## Pb₅Si₇ (P3m1)
r2SCAN results
DOS within ~0.4 eV of E_F: 0.248 states/eV per atom

## Ga5AlAs4N2 (P3m1)
WC results
DOS within ~0.4 eV of E_F: 0.090 states/eV per atom